First-principles data

With HISS, we obtain for GaAl2As3 [No. 31] a calculated Eg^dir of 2.283 eV and a hole conductivity effective mass (directional harmonic mean) of 0.229 m_0. As measured, CdO (Fm-3m) has an optical gap of 2.5 eV (direct). Calculations on B1 CdO with HSE06 (remark: doubtful) yield a calculated band gap of 0.90 eV. Calculations on a 2D form of NbPtSe2Te2 with WC (remark: doubtful) yield an E_vac − EF of 4.47 eV. With r2SCAN, we obtain for a (100) slab of CaPtAl [No. 62] (7.1 Å film) an average DOS within approximately ±0.2 eV of the Fermi level of 0.678 states/eV per atom.